Simulation summary

- monoclinic Cd$_4$S$_3$Te in Pm, S$_{\mathrm{Te}}^{0}$, 32-atom simulation cell: DD-RSH-CAM calculated maximum gap around the Fermi energy 1.825 eV, calculated energy separation between the highest filled and lowest empty states 1.825 eV